Calculated properties

compound & space group & case & method & remark & result \\
\hline
tetragonal LiY$_{2}$Cu$_{2}$ & P4/mbm & - & HISS & doubtful & density of states within about 0.2 eV of the Fermi level 0.732 states/eV per atom \\
Ta2V3W & R-3m & +2% biaxial strain in the (11-20) plane & DFT (PBEsol) & doubtful: the average over energy may be far from the value at the Fermi level itself, and can even change the other way & density of states within about 0.2 eV of the Fermi level 0.536 states/eV per atom \\
trigonal Hf$_{2}$Nb$_{2}$CN & P3m1 & - & WC & - & density of states within about 0.2 eV of the Fermi level 0.665 states/eV per atom \\
tetragonal NpMn$_{2}$Si$_{2}$ & I4/mmm & - & DFT (PBEsol) & - & density of states within about 0.2 eV of the Fermi level 1.750 states/eV per atom; spin polarisation near the Fermi level 72.84 %; largest spin moment on one atom 3.123 μB \\